## Bi_2 on clean Ge(100)-p(2×2) with buckled dimers, most stable configuration found, no reaction with the surface
DFT (PBEsol) results
remark: the same calculation in r2SCAN+rVV10 missed its lab check
binding energy per atom relative to free atoms (positive = bound): 3.26 eV

## adsorbed Sn6 cluster on the basal plane of monolayer 1T-HfS2, most stable configuration found, no reaction with the surface
HSE06+D3(BJ)//r²SCAN+rVV10 results
remark: the same calculation in r2SCAN+rVV10 missed its lab check
binding energy per atom relative to free atoms (positive = bound): 2.84 eV
fragmentation energy into adsorbed clusters of 4 and 2 atoms: 1.73 eV

## 3-atom Sb nanocluster on the (101) face of α-cristobalite SiO2 carrying 2.4 Me3SiO groups/nm² and 2.4 OH groups/nm², most stable configuration found, no reaction with the surface
r²SCAN+rVV10 results
remark: this method missed its lab check; may include a change of the surface itself; an atom lies within the surface
binding energy per atom relative to free atoms (positive = bound): 1.89 eV